Within r2SCAN on HSE06 geometries, the K-Ga pair (K_i–Ga_Si) in low quartz (silicon(IV) oxide) (charge +1, spin 1/2, about C1 symmetry, nucleus: Ga with 4 O at 1.75 to 1.93 Å, part of the defect, 1.93 Å from the atom with the most spin) (remark: HSE06, which gave the structure, may spread the hole too far) is found to have a C_Q(⁶⁹Ga) of 49.1 MHz and a spin density integrated over the atom's Voronoi cell of -0.011 electrons. An ordered monolayer of the alcohol C4H10O (R-OH → RO* + ½ H2, R = butyl) on unmodified molybdenum (110) (3.58 molecules per square nanometre, with 1 in the computational cell) was studied in BEEF-vdW on rev-vdW-DF2 geometries (remark: this kind of calculation missed its lab check; such changes were mostly too negative), where its overlayer-induced change in work function ΔW equals -1.58 eV. Within PBEsol ΔSCF on r2SCAN+rVV10 geometries, a Ta atom (in C8H24N4Ta; bonded to 4 N, and to W of the surface) of the adsorbed product of the step Ta(NMe2)5 → Ta(NMe2)4* + NMe2* on W(110) (clean surface) (adsorbed at an areal density of 0.88/nm²) (remark: not checked against measurements; the product may have lower forms; less sure for a transition metal in a compound) is found to have a core-level Ta 4f7/2 binding-energy shift (relative to Ta bonded to 5 N in gaseous Ta(NMe2)5, after adding the adsorbate-free surface's work function) of -0.33 eV. Pb on Zr's site in monoclinic ZrO2 (P21/c) (net spin 0 μB at charge 0 and 1 μB at charge -1) was studied in DD-r2SCAN (remark: one charge is never the lowest (negative U); such values missed their lab check), where its E_em for electron capture at q = 0 (vertical, if radiative) equals 1.19 eV and its vertical photoionisation energy for electron release from charge state -1 equals 3.56 eV.